## Cu at a Si site of the [001] Σ5 (210) symmetric tilt grain boundary in C1 (CaF2-type) NiSi₂, one solute atom per 1.30 nm²
RPBE results
remark: not checked against measurements
segregation energy from a substitutional site in bulk NiSi2 (negative if bound) (most stable site): -0.04 eV